- Li2HCl [R-3m], +3% uniaxial strain along [1-100]: rev-vdW-DF2 energy relative to the unstrained cell 1.330 meV/atom, uniaxial stress, positive in tension 1.022 GPa
- AuCuSn8 [C222], uniaxial strain ε = -0.8% along [010]: SevenNet-0 (machine-learned potential) energy relative to the unstrained cell 0.146 meV/atom, uniaxial stress, positive in tension -0.215 GPa
- niobium oxide diiodide [C2], uniaxial strain ε = -3% along [001]: MACE-MPA-0+D3(BJ) (machine-learned potential) energy relative to the unstrained cell 5.565 meV/atom, uniaxial stress, positive in tension -2.170 GPa
- Al2PAs [R3m], -1.5% (0001) biaxial strain: GFN1-xTB (tight binding) energy relative to the unstrained cell 4.605 meV/atom, mean in-plane stress, positive in tension -2.341 GPa